Simulation summary

B4As3P (P63mc)
functional: PBEsol+D3
remark: doubtful: it includes the strain energy of another functional's geometry
BP–BAs mixing energy (P63mc endmembers as reference): 4.519 meV/atom